{"compound": "4H-SiC", "space_group": "P6_3mc", "system": "Si on the C site next to an O interstitial (Si_C–O_i), 4H polytype, charge +1, spin 1/2, on the quasi-cubic site of C, about C1 symmetry, nucleus: Si with 1 O at 1.65 Å and 3 C at 1.85 to 1.86 Å, 2.79 Å from the atom with the most spin", "method": "PBEsol on HSE06 geometries", "remark": "this charge is never the stable one; the isotropic part lacks core polarization", "isotropic ²⁹Si hyperfine coupling a [MHz]": -47.7, "axial ²⁹Si hyperfine coupling b (A∥ = a + 2b) [MHz]": -5.97}